Computed values

## AgMg<sub>2</sub>InS<sub>4</sub> [Cm]
the study of doping limits (r²SCAN+rVV10, against HSE06's band edges) results
n-type doping limit below the conduction-band bottom: 0.47 eV
p-type doping limit above the valence-band top: 0.40 eV

## Y<sub>2</sub>NiGe [P2<sub>1</sub>/m]
r2SCAN results
density: 5.90 g/cm³
energy above competing phases: 35 meV/atom
cohesive energy: 4.92 eV/atom
states at Fermi level: 0.26 per eV per atom

## Sr2BiVO6 [Cmc21]
HSE06 results
calculated least direct gap: 4.19 eV

## CsSb2S4 [P-1]
r²SCAN+rVV10 results
bulk modulus: 22 GPa

## HfSe<sub>2</sub> [P-3m1]
r²SCAN, without spin-orbit coupling, over all directions results
mean electron effective mass: 0.48 electron masses

## SrGa5 [P6/mmm], (11-20) surface
r²SCAN+rVV10 results
work function: 4.06 eV

## Sr<sub>3</sub>SbBO<sub>3</sub> [P6<sub>3</sub>/mmc]
r2SCAN results
bulk modulus: 57 GPa

## KTaSBr4 [C2]
HSE06+D3 results
formation energy: -1.24 eV per atom

## pseudobrookite CoTi<sub>2</sub>O<sub>5</sub>(100) slab
r²SCAN+U+rVV10 results
surface energy: 1.14 J/m²

## Sc<sub>10</sub>Sn<sub>3</sub>Te<sub>3</sub> [P-62m]
r2SCAN results
formation energy: -0.86 eV per atom

## Nb2Co12P7 [P-6], (12-31) surface
r2SCAN results
surface energy: 1.96 J/m²

## Mo<sub>3</sub>Sb<sub>7</sub>(321) slab [Im-3m]
r2SCAN results
surface energy: 1.05 J/m²

## wurtzite LiI, gap: G0W0
G₀W₀@r²SCAN results
calculated least direct gap by G0W0, before the exciton: 6.77 eV

## Sr<sub>24</sub>Hf<sub>5</sub>WO<sub>36</sub> [P-3]
r²SCAN0 results
calculated band gap: 2.83 eV

## NbP(110) slab [I4<sub>1</sub>md]
PBEsol results
surface energy: 2.53 J/m²

## CaAl<sub>5</sub>(11-22) slab [P6/mmm]
r²SCAN+rVV10 results
work function: 4.03 eV